With r2SCAN, we obtain for the (100) face of Cu2CaP2 (P4/nmm) (7.9 Å film) a computed VBM–CBM gap of 0.00 eV.
Calculations on the point defect I_Cl[0] in NbCl2I2 (Immm) (40-atom cell) with rVV10 yield a computed largest gap near EF of 0.837 eV and a computed ε(lowest unoccupied) − ε(highest occupied) of 0.837 eV.
Calculations on the point defect Mo_Fe in full-Heusler AlFeCo2 (1 in 8) with PBEsol yield a unit cell dimension a of 5.655 Å, a mean dopant-site bond length (CN = 8) of 2.463 Å and a relative variation of the volume per atom of 1.531 %.
With PBEsol, we obtain for the (11-20) surface of MnHgTe2 (R-3m) (5.7 Å film) a magnetization M of 0.78 μB/atom.